r2SCAN+U predicts that KSrCrF6 in P-31c has a shortest Cr–F distance of 1.92 angstrom, a shortest Sr–F distance of 2.43 angstrom and a shortest K–F distance of 2.64 angstrom.
DFT-r2SCAN predicts that Zr5GaSn3 in P63/mcm has a shortest Zr–Ga distance of 2.73 angstrom, a nearest-neighbour Zr–Zr distance of 2.95 angstrom and a shortest Zr–Sn distance of 2.99 angstrom.
r2SCAN+rVV10 predicts that RbOsCl2F6 in Pmmn has a shortest Os–F distance of 1.86 angstrom, a nearest-neighbour Cl–Cl distance of 2.00 angstrom and a shortest Rb–F distance of 2.68 angstrom.
DFT-r2SCAN gives Y2Mg3Pd2 in C2/m a shortest Mg–Pd distance of 2.70 angstrom and a shortest Y–Pd distance of 2.93 angstrom.
DFT-r2SCAN predicts that LiYSiO4 in P21/c has a shortest Si–O distance of 1.63 angstrom, a shortest Li–O distance of 1.92 angstrom and a shortest Y–O distance of 2.28 angstrom.
r2SCAN+U predicts that CePaV2O8 in C2 has a shortest V–O distance of 1.85 angstrom, a shortest Pa–O distance of 2.15 angstrom and a shortest Ce–O distance of 2.26 angstrom.
DFT-r2SCAN gives YAg2Al2 in I4/mmm a nearest-neighbour Al–Al distance of 2.51 angstrom, a shortest Ag–Al distance of 2.58 angstrom and a shortest Y–Al distance of 3.31 angstrom.
r2SCAN+rVV10 predicts that NbIBrCl2 in Immm has a shortest Nb–Cl distance of 2.32 angstrom, a shortest Nb–Br distance of 2.71 angstrom and a shortest Nb–I distance of 2.75 angstrom.
r2SCAN+U+rVV10 gives RbMgMoCl6 in P312 a shortest Mo–Cl distance of 2.47 angstrom, a shortest Mg–Cl distance of 2.50 angstrom and a shortest Rb–Cl distance of 3.23 angstrom.
DFT-r2SCAN predicts that Sc8GeAs3Se4 in R-3m has a shortest Sc–Ge distance of 2.67 angstrom, a shortest Sc–As distance of 2.69 angstrom and a shortest Sc–Se distance of 2.79 angstrom.
r2SCAN+U gives Cu2CoF6 in C2/m a shortest Cu–F distance of 1.88 angstrom and a shortest Co–F distance of 1.98 angstrom.
r2SCAN+rVV10 predicts that La5Ge2Sb2 in Cmce has a shortest La–Ge distance of 3.12 angstrom and a shortest La–Sb distance of 3.26 angstrom.